{"formula": "Cs2SnBr3I3", "sg": "Fmm2", "case": "Br-site Se (site 2 of 2), 1 out of 12", "experiment": "undoped Cs2SnBr3I3 (cubic, Fm-3m): band gap 1.43 eV", "xc": "PBE0", "calculated largest energy gap near the Fermi level [eV]": 2.001, "calculated HOMO-LUMO gap [eV]": 2.001, "net spin magnetisation per cell [μ_B]": 1, "largest on-site spin moment [μ_B]": 0.434}